{"compound": "wurtzite AlN with an aluminum vacancy at a 180° domain wall on the (112̄0) plane", "system": "armchair inversion domain wall, charge state q = -3, areal defect density 1/(107 Å²), flat-wall motion", "method": "PBEsol on r2SCAN+rVV10 geometries", "remark": "not checked against measurements; uncorrected for its images' field, which can attract the wall", "energy barrier for the domain wall to step through the defect in the easier direction [eV]": 1.172, "barrier to the wall stepping through the defect in the less favourable direction [eV]": 1.173, "largest overall uphill energy for the domain wall to get past the defect, easier of the two directions [eV]": 2.323, "overall activation energy for the domain wall to cross the defect, harder direction [eV]": 2.323}
{"compound": "V_O defect in the interface region of Al₂O₃ on Ge(001)", "system": "3.4 Å into the amorphous Al2O3 from interface 2, the lower (001) face of Ge against Al2O3, at a site bonded to 3 Al, Fermi level at the VBM of Ge, against O2 molecules", "method": "r2SCAN", "remark": "one site in one model; a nearby site is lower; a lower state of another sort isn't counted; includes a wider rearrangement of the stack; not converged with the cell's size; a lower structure may be missing; not checked against measurements", "formation energy (q = +2) [eV]": 5.14}